1. amorphous TiO2 with 4.1 OH per nm², reaction O-[C4H12NSi]* + TiCl4 → O-TiCl3* + [C4H12NSi]Cl* at a full inhibitor layer of bis(dimethylamino)dimethylsilane (bound by SiMe2(NMe2)2 + H* → SiC4H12N* + C2H7N; 2.0 per nm²), 1.46 nm² cell: r²SCAN+rVV10 (remark: not checked against measurements; one patch of a glass that a learned potential made) ETS relative to the separated reactants 0.32 eV, activation barrier from the adsorbed state 0.90 eV, adsorbed-product state energy with respect to the isolated reactants -0.43 eV
2. amorphous SiO2 with 4.1 OH per nm², reaction O-H* + MoO2Cl2 → O-MoO2Cl* + HCl at a full inhibitor layer of hexamethyldisilazane (bound by SiMe3(NHSiMe3) + H* → SiC3H9* + SiC3H11N; 2.8 per nm²), 1.45 nm² cell: ωB97M-V//r²SCAN+rVV10 (remark: not checked against measurements; one patch of a glass that a learned potential made; the slab has a lower form) ETS relative to the separated reactants 0.68 eV, activation barrier from the adsorbed state 1.15 eV, adsorbed-product state energy with respect to the isolated reactants -0.05 eV, energy of the separated products relative to the separated reactants 0.13 eV
3. amorphous Al2O3 surface bearing 7.2 OH groups per nm², reaction O-H* + MoF6 → O-MoF5* + HF at a full inhibitor layer of ethanol (bound by EtOH + OH* → C2H5O* + H2O; 5.4 per nm²), less one molecule per cell,, lateral cell area: 1.11 nm²: r²SCAN+rVV10 (remark: not checked against measurements; one patch of a glass that a learned potential made; the slab has a lower form) ETS relative to the separated reactants 0.32 eV, activation barrier from the adsorbed state 1.18 eV, ΔE‡ shift of the TS level by the inhibitor (inhibited − uninhibited, best site on each) 1.57 eV, adsorbed-product state energy with respect to the isolated reactants -0.63 eV, energy of the separated products relative to the separated reactants -0.50 eV
4. OH-terminated a-MoO3 (4.1 OH/nm²) as a model for molybdenum native oxide, reaction Hacac → acac* + H* (by O-H scission; Hacac = acetylacetone (enol)), lateral cell area: 1.46 nm²: ωB97M-V//r²SCAN+rVV10 (remark: r2SCAN+rVV10 missed its lab check on barriers; one patch of a glass that a learned potential made) ETS relative to the separated reactants -0.49 eV
5. pristine Ru(0001), reaction [C2F3O2]* + HfCl4 → Cl* + [C2F3O2]HfCl3* at a full inhibitor layer of CF3COOH (bound by CF3COOH → C2O2F3* + ½ H2; 6.3 per nm²), less one molecule per cell,, lateral cell area: 1.57 nm²: rev-vdW-DF2//r²SCAN+rVV10 (remark: not checked against measurements; the top may be a constrained point on the way into the layer) ETS relative to the separated reactants 0.96 eV
6. amorphous Si3N4 with surface densities of 4.3 NH2 and 4.3 NH per nm², reaction [C2F3O2]* + Hf(NMe2)4 → NMe2* + [C2F3O2]Hf(NMe2)3 (Hf(NMe2)4 = tetrakis(dimethylamido)hafnium) at a full inhibitor layer of CF3COOH (bound by CF3COOH + NH2* → C2O2F3* + NH3; 3.4 per nm²), less one molecule per cell,, lateral cell area: 1.16 nm²: r²SCAN+rVV10 (remark: not checked against measurements; an unconfirmed saddle; its edge-sharing tetrahedra may be unusually reactive; one patch of a glass that a learned potential made; the slab has a lower form) ETS relative to the separated reactants 1.27 eV, activation barrier from the adsorbed state 2.06 eV
7. pristine W(110), reaction Mo(MeCp)(CO)2(NO) → O* + C8H7MoNO2* (Mo(MeCp)(CO)2(NO) = dicarbonyl(methylcyclopentadienyl)(nitrosyl)molybdenum) at a full inhibitor layer of butanethiol (bound by BuSH → C4H9* + S* + ½ H2; 2.7 per nm²), lateral cell area: 1.48 nm²: rev-vdW-DF2//r²SCAN+rVV10 (remark: not checked against measurements; its electronic state is in doubt; the inhibitors move aside, over an unknown barrier; the top may be a constrained point on the way into the layer) ETS relative to the separated reactants 0.18 eV
8. amorphous HfO2 with 6.7 OH per nm², reaction O-H* + HfCpCl3 → O-HfCl3* + CpH (HfCpCl3 = trichloro(cyclopentadienyl)hafnium) at a full inhibitor layer of (dimethylamino)trimethylsilane (bound by SiMe3(NMe2) + H* → SiC3H9* + C2H7N; 2.5 per nm²), 1.19 nm² cell: HSE06-D3(BJ)//r²SCAN+rVV10 (remark: not checked against measurements; one patch of a glass that a learned potential made) ETS relative to the separated reactants 0.91 eV, activation barrier from the adsorbed state 1.84 eV, ΔE‡ shift of the TS level by the inhibitor (inhibited − uninhibited, best site on each) 2.21 eV, adsorbed-product state energy with respect to the isolated reactants -0.38 eV, energy of the separated products relative to the separated reactants -0.40 eV
9. pristine Cu(111), reaction [C5H7O2]* + Ta(NMe2)5 → NMe2* + [C5H7O2]Ta(NMe2)4* (Ta(NMe2)5 = pentakis(dimethylamido)tantalum) at a full inhibitor layer of acetylacetone (enol) (bound by Hacac → C5H7O2* + ½ H2; 2.7 per nm²), lateral cell area: 1.48 nm²: rev-vdW-DF2//r²SCAN+rVV10 (remark: not checked against measurements; from a constrained structure, not a true saddle) ETS relative to the separated reactants 1.04 eV, activation barrier from the adsorbed state 1.61 eV
10. TiN(111), with a full layer of O in the places of the next N, and H on one O in three, reaction O-H* + MoCl5 → O-MoCl4* + HCl, 0.93 nm² cell: rev-vdW-DF2//r²SCAN+rVV10 (remark: r2SCAN+rVV10 missed its lab check on barriers; the saddle may be that of another motion) ETS relative to the separated reactants -0.76 eV
11. m-ZrO2(-111) hydroxylated with 4.5 bridging OH nm⁻², reaction O-H* + Hf(NMe2)4 → O-Hf(NMe2)3* + HNMe2 (Hf(NMe2)4 = tetrakis(dimethylamido)hafnium) at a full inhibitor layer of aniline (bound by aniline + OH* → C6H6N* + H2O; 2.3 per nm²), lateral cell area: 1.33 nm²: r²SCAN+rVV10 (remark: not checked against measurements; the top may be a constrained point on the way into the layer) ETS relative to the separated reactants -0.63 eV, ΔE‡ shift of the TS level by the inhibitor (inhibited − uninhibited, best site on each) 1.85 eV
12. Si36F8O68 model of FSG (SiOF) containing 7 atom % F, reaction Si-F + H2 → Si-H + HF of one molecule with one Si-F bond, at one 1.59 Å bond selected for a low transition-state energy, attacked Si coordinated by F (1.59 Å) and three O (1.61, 1.61 and 1.61 Å), leaving F by 1 Si: PBE0-D3(BJ) on r²SCAN+rVV10 geometries (remark: barely checked against measurements; the glass is a bond-switching model; probably about 0.2 eV too low, to judge by coupled cluster on molecules) relative TS energy ΔETS (w.r.t. the gas-phase reactant and guest-free glass) 2.51 eV, ΔE‡ relative to the molecule's lowest minimum beside the bond 2.63 eV